Calculated properties

compound; space group; case; method; remark; result
monoclinic La2Mn2Si2C; C2/m; -; r2SCAN; With all its spins parallel, the crystal lies 143 meV per spin above this order in r2SCAN, which is far more than in the model. So its spins don't follow the model, and none of these values can be relied on; Curie-Weiss temperature θCW 298 K
Sc6CrBi2; P-62m; -; r2SCAN; -; "T_Curie 587 K; magnetic transition temperature from mean-field theory (MFT) 726 K; Curie-Weiss temperature θCW 726 K; magnon energy bandwidth 173 meV"
monoclinic BaGa2Si2O8; C2/c; H in an interstitial position (H_i); r²SCAN with HSE06 band edges; -; "(+/0) CTL above the VBM 4.36 eV; (+/0) CTL below the CBM 1.63 eV; (0/-) CTL above the VBM 4.39 eV; (0/-) CTL below the CBM 1.60 eV"
Zn4(P2S6)3; C2/m; -; r²SCAN+rVV10 and r²SCAN; -; electron polaron effective mass 3.3 mₑ
LiAuThTe3; Cmcm; -; r²SCAN+rVV10; -; "electric field gradient Vzz at Au 0.89 ×10²¹ V/m²; EFG asymmetry (Au) 0.15"
hexagonal Gd3OsAl3Ge2; P-62m; -; r2SCAN; -; "magnitude of CQ(Os) 175 MHz; highest pure quadrupole resonance frequency of osmium 87.5 MHz"
orthorhombic FeRhPt; Cmcm; -; r²SCAN with spin–orbit coupling; -; "orbital magnetic moment of iron with spins along the b axis 0.068 Bohr magnetons; orbital magnetic moment of rhodium with spins along the b axis 0.051 Bohr magnetons; orbital magnetic moment of platinum with spins along the b axis 0.048 Bohr magnetons; mL(Fe) with spins along the a direction 0.072 Bohr magnetons; mL(Rh) with spins along the a direction 0.041 Bohr magnetons; mL(Pt) with spins along the a direction 0.050 Bohr magnetons"
hexagonal Sr3Co(CN)3; P63/m; evaluated at temperature T = 300 K; r2SCAN; -; "κph 2.8 W/mK; phonon thermal conductivity of the isotopically pure crystal 2.8 W/mK; κph with boundary scattering for 100 nm grains 2.1 W/mK; thermal diffusivity of the lattice 1.6 mm²/s; heat-capacity-weighted anharmonic phonon linewidth as a percentage of frequency 1.9"
monoclinic C3H4EuN4O3; P21/c; -; r²SCAN+U; -; "T_Curie 1.5 K; magnetic transition temperature from mean-field theory (MFT) 4.0 K; Curie-Weiss temperature θCW 4.0 K; magnon energy bandwidth 0.56 meV; quadratic spin-wave dispersion coefficient 0.35 meV Å²; exchange stiffness 0.01 pJ/m"
BiTeBr/In2Se3-tet van der Waals heterostructure; -; -; r²SCAN+rVV10 with HSE06 band edges; unreliable, as it has next to no gap; CBO (BiTeBr − In2Se3-tet) -1.686 eV
orthorhombic ErVO3; Pnma; -; r²SCAN+U; -; "electric field gradient Vzz at V -6.39 ×10²¹ V/m²; EFG asymmetry (V) 0.34; magnitude of CQ(V) 8.03 MHz; highest pure quadrupole resonance frequency of vanadium 1.70 MHz"
orthorhombic CeIrGe; Pnma; -; r2SCAN; -; "magnitude of CQ(Ge) 36.9 MHz; highest pure quadrupole resonance frequency of germanium 6.15 MHz"
tetragonal NaCu2HgF8; I422; -; HSE06; -; maximum absolute site-projected moment within Cu spheres 0.81 Bohr magnetons
Zr2CoRu; P4/mmm; -; r²SCAN with spin–orbit coupling; -; "magnetocrystalline anisotropy K 0.023 MJ/m³; magnetocrystalline anisotropy (MCA) 0.0098 meV per magnetic atom"
rhombohedral YAu2Ga; R-3m; -; r2SCAN; -; "electric field gradient Vzz at Au 12.5 ×10²¹ V/m²; EFG asymmetry (Au) 0.00; magnitude of CQ(Au) 165 MHz; highest pure quadrupole resonance frequency of gold 82.7 MHz"
monoclinic FrPu2Cl6; C2/m; -; r²SCAN+rVV10 shifted to the HSE06 gap; -; theoretical maximum power conversion efficiency of a 0.5 μm thick solar cell from direct absorption 15.3 %